Computed values

Calculations on PbYLi in P6$_3$mc with r²SCAN yield a compression modulus of 53 GPa.
With r²SCAN+rVV10, we obtain for In$_2$TlRb$_2$ in I4/mmm a compression modulus of 21 GPa.
With r²SCAN+rVV10, we obtain for Cs2SnSb2S6 in P-3 a compression modulus of 31 GPa.
With r²SCAN, we obtain for Sc2Rh3Ir3B in R3m a compression modulus of 241 GPa.
Calculations on calcite-type CrBO$_3$ with r²SCAN yield a compression modulus of 214 GPa.
With r²SCAN, we obtain for CsCu3O2 in P-3m1 a compression modulus of 21 GPa.
With r²SCAN+rVV10, we obtain for AgI-IV a compression modulus of 18 GPa. Experimentally, AgI (phase not stated) has a bulk modulus of 24 GPa.
Calculations on ZrLaAs in I4/mmm with r²SCAN yield a compression modulus of 77 GPa.